formula; system; functional; remark; result
zinc blende aluminium phosphide; substitutional boron impurity at the phosphorus site, charge state 0, 2 unpaired spins, defect concentration 1e20 cm⁻³; r²SCAN + T-matrix and Boltzmann transport; "this method missed its lab check; leaves out scattering by the defect's spin or reorientation; rough, as its electronic state depends on the k-points"; "κL (300 K, boundary MFP 20 nm) 11.2 W/(m·K); κL (300 K, boundary MFP 100 nm) 21.7 W/(m·K); κL (300 K, boundary MFP 1000 nm) 33.2 W/(m·K)"
P21/c ZrO2 co-doped with 6.25% La on the cation sublattice and 3.12% Cl on the anion sublattice; zero pressure, one Zr30La2O62Cl2 SQS; DFT (LDA); not checked against measurements; ΔE relative to the polar Pca2_1 phase -36.7 meV per formula unit